Calculated properties

trigonal indium aluminum phosphide (In2AlP3) [P3m1], +1.6% uniaxial strain parallel to [0001] | PBE | directional harmonic mean hole mass ⟨1/mh*⟩⁻¹ 0.193 m_0 | strain energy 2.121 meV/atom | stress along the uniaxial loading direction (positive for tension) 1.862 GPa
NiAuSn8 [C222], +1% biaxial strain in the (001) plane | r2SCAN | atomic volume 24.4 A^3/atom
monoclinic palladium nickel silicide (PdNi3Si4) [Pm], +1.2% uniaxial strain parallel to [001] | r2SCAN | atomic volume 12.7 A^3/atom
monoclinic titanium tin sulfide (TiSnS4) [C2/m] | PBE+D3(BJ) | atomic volume 20.4 A^3/atom